Computed values

With r²SCAN, we obtain for the Hf2PbC MAX phase (0001) surface a r²SCAN adsorption energy of H of -1.58 eV.
Calculations on the CaZn11 (110) surface (I41/amd, tetragonal) (slab: large) with r²SCAN yield a r²SCAN adsorption energy of H of -0.242 eV.
Calculations on the (001) surface of Ce2WC2 (P42/mnm) with r²SCAN yield a r²SCAN adsorption energy of H of -0.63 eV.
Calculations on the (010) surface of Fe2Rh (Cmcm) with r²SCAN yield a r²SCAN adsorption energy of H of -0.56 eV, a r²SCAN adsorption energy of S of -2.00 eV and a r2SCAN adsorption energy of H relative to that of S of 1.43 eV.
Calculations on the HfNiPb (110) surface (F-43m, cubic) (slab: large) with r²SCAN yield a r²SCAN adsorption energy of H of -1.124 eV.
Calculations on the epsilon-Fe5Al8 (100) surface (slab: large) with r²SCAN yield a r²SCAN adsorption energy of H of -0.33 eV, a DFT-r2SCAN CH3 adsorption energy of 0.10 eV and a r²SCAN adsorption energy difference ΔE_H − ΔE_CH3 of -0.44 eV.
With r²SCAN, we obtain for the CoPt5 (103) surface (P4/mmm, tetragonal) a r²SCAN adsorption energy of H of -0.60 eV, a DFT-r2SCAN CO adsorption energy of -1.907 eV and a r²SCAN adsorption energy difference ΔE_H − ΔE_CO of 1.31 eV.
Calculations on the K3Pt7B2 (0001) surface (R-3m, rhombohedral) with r²SCAN yield a r²SCAN adsorption energy of H of -0.83 eV, a DFT-r2SCAN OOH adsorption energy of 2.559 eV and a r²SCAN adsorption energy difference ΔE_H − ΔE_OOH of -3.38 eV.
Calculations on the CuSb (10-11) surface (P63/mmc, hexagonal) (slab: large) with r²SCAN yield a r²SCAN adsorption energy of H of 0.385 eV.
With r²SCAN, we obtain for the HfTi2O (021) surface (Cmmm, orthorhombic) a r²SCAN adsorption energy of H of -1.309 eV.
Calculations on the V5Sb4 (110) surface (I4/m, tetragonal) (slab: large) with r²SCAN yield a r²SCAN adsorption energy of H of 0.459 eV.
Calculations on the (11-21) surface of Ti2CrB6 (P6/mmm) with r²SCAN yield a r²SCAN adsorption energy of H of -0.82 eV, a r²SCAN adsorption energy of Cl of -1.60 eV and a r2SCAN adsorption energy of H relative to that of Cl of 0.78 eV.
With r²SCAN, we obtain for the (101) surface of beta1-NiZn (P4/mmm) (slab: large) a r²SCAN adsorption energy of H of -0.68 eV, a r²SCAN adsorption energy of S of -1.72 eV and a r2SCAN adsorption energy of H relative to that of S of 1.04 eV.
Calculations on the La2Au5Ge3 (120) surface (Ibam, orthorhombic) with r²SCAN yield a r²SCAN adsorption energy of H of -0.34 eV, a DFT-r2SCAN OOH adsorption energy of 2.255 eV and a r²SCAN adsorption energy difference ΔE_H − ΔE_OOH of -2.59 eV.
With r²SCAN, we obtain for the ZrIrAl (011) surface (Amm2, orthorhombic) (slab: large) a r²SCAN adsorption energy of H of -0.935 eV.
With r²SCAN, we obtain for the ZrFe3Ge2 (20-21) surface (P6/mmm, hexagonal) (slab: large) a r²SCAN adsorption energy of H of -0.78 eV, a r²SCAN adsorption energy of O of -2.11 eV and a r2SCAN adsorption energy of H relative to that of O of 1.33 eV.
Calculations on the Mn11Ge8 (100) surface (Pnma, orthorhombic) with r²SCAN yield a r²SCAN adsorption energy of H of -0.58 eV, a r²SCAN adsorption energy of Cl of -1.77 eV and a r2SCAN adsorption energy of H relative to that of Cl of 1.19 eV.
Calculations on the (131) surface of ZrV5C6 (C2/m) with r²SCAN yield a r²SCAN adsorption energy of H of -0.28 eV, a r²SCAN adsorption energy of Cl of -1.56 eV and a r2SCAN adsorption energy of H relative to that of Cl of 1.28 eV.
Calculations on Ta7Mo5 (Cmmm) with r²SCAN yield a r²SCAN adsorption energy of H of -1.126 eV.
Calculations on the (11-22) surface of hexagonal Mn5Si3 (P63/mcm) (slab: large) with r²SCAN yield a r²SCAN adsorption energy of H of -0.58 eV, a r²SCAN adsorption energy of S of -2.29 eV and a r2SCAN adsorption energy of H relative to that of S of 1.71 eV.
Calculations on Ta5GeSi2 (I4/mcm, tetragonal) with r²SCAN yield a r²SCAN adsorption energy of H of -1.27 eV.
With r²SCAN, we obtain for the HfMoN (001) surface (P4/nmm, tetragonal) a r²SCAN adsorption energy of H of 0.35 eV, a DFT-r2SCAN OH adsorption energy of -0.935 eV and a r²SCAN adsorption energy difference ΔE_H − ΔE_OH of 1.29 eV.
With r²SCAN, we obtain for the δ-TiN (100) surface a r²SCAN adsorption energy of H of 0.25 eV.
With r²SCAN, we obtain for the Pr2Mo2C3 (011) surface (P21/c, monoclinic) a r²SCAN adsorption energy of H of -1.18 eV, a DFT-r2SCAN OH adsorption energy of -2.529 eV and a r²SCAN adsorption energy difference ΔE_H − ΔE_OH of 1.35 eV.